Q: What does r2SCAN meta-GGA give for Ge₂BiSbTe₅ (#8)?
A: The a-axis length is 13.68 Å, the b is 6.129 Å, the unit-cell parameter c is 9.642 Å, the D_calc is 6.273 g/cc, the average nearest-neighbor distance ⟨d_NN⟩ is 2.818 Å and the angle β between the conventional lattice vectors a and c is 133.1 deg.

Task: estimate the r2SCAN+rVV10 result for Sn₂GeSi₃C₆ (#189).
Answer: m_h* (harmonic average over directions) 0.575 m_e and maximum zone-centre vibrational frequency of the computational cell 1054 cm⁻¹

Task: estimate the DFT (PBEsol) result for the (112̄0) Hg₂AsI surface (#160) (9.0 Å thick).
Answer: electron affinity (EA) 3.92 eV

Q: What does r2SCAN meta-GGA give for a neutral Sn-on-Ge antisite (4-fold site) in SnGe4SiN8 (C2/m) (28-atom cell)?
A: The average outward movement of the atoms coordinating the defect site is 0.107 Å and the displacement d_max of the most displaced host atom is 0.133 Å.

Q: What does DFT (PBEsol) give for the (11-20) surface of CdInAlO4 (R3m) (8.4 Å film) (remark: doubtful: it includes the strain energy of another functional's geometry)?
A: The surface energy is 0.96 J m-2.

Task: estimate the DFT (PBEsol) result for the (100) BeZnSnGeP₄ surface (#82) (13.5 Å thick).
Answer: average nearest-neighbor distance ⟨d_NN⟩ 2.252 Å, geometric slab thickness excluding atomic radii 12.89 Å and min. internuclear distance 2.111 Å

Task: estimate the PBE0 result for a Cu atom occupying a Mg lattice site in perovskite KMgF₃ (#221) (25% Cu-doped).
Answer: calculated maximum gap around the Fermi energy 5.318 eV, calculated electronic gap between occupied and empty levels 0.000 eV, net spin magnetic moment per cell 1 μ_B and maximum site-projected spin moment 0.801 μ_B

Task: estimate the r2SCAN meta-GGA result for the (112̄0) Ti₄Al₂CN surface (#164) (4.5 Å thick).
Answer: calculated electronic band gap 0.00 eV

Q: What does PW91 give for TiBiRu₂O₆ (#146)?
A: The net spin moment is 0.10 μ_B/atom.

Q: What does DFT (PBE) give for the (101̄0) ZrAlN₂ surface (#164) (5.2 Å thick)?
A: The density of electronic states g(E) within roughly 0.2 eV on either side of the Fermi level is 0.503 states/eV per atom.

Task: estimate the DFT (PBE) result for Pt₂Ni₂SiGe₃ (#107) (remark: doubtful: it includes the strain energy of another functional's geometry).
Answer: mixing energy relative to PtNiSi₂ and PtNiGe₂ in the P4mm structure 11.16 meV atom⁻¹

Task: estimate the DFT (PBE) result for the (112̄0) RbLaO₂ surface (#166) (7.5 Å thick).
Answer: electron affinity (EA) 1.14 eV

Q: What does MACE-MPA-0+D3(BJ) (machine-learned potential) give for a neutral vacant O site (site 4 of 6) in MgZn₅O₆ (#156) (36-atom supercell, referenced to the pure elements)?
A: The defect formation enthalpy ΔH_f is 4.24 eV.

Q: What does DFT (PBE) give for the (010) ZrTiSi₂ surface (#26) (5.1 Å thick)?
A: The density of electronic states g(E) within roughly 0.2 eV on either side of the Fermi level is 1.185 states/eV per atom.

Task: estimate the BLYP result for a neutral vacant Cr site in CaCrF₄ (#140) (24-atom supercell, referenced to the pure elements) (remark: doubtful: it includes the strain energy of another functional's geometry).
Answer: defect formation enthalpy ΔH_f 1.41 eV

Q: What does PBE+D3 give for neutral interstitial Li in SeS₂ (#5) (Se-rich limit, 24-atom supercell) (remark: doubtful: it includes the strain energy of another functional's geometry)?
A: The defect formation enthalpy ΔH_f is -0.73 eV.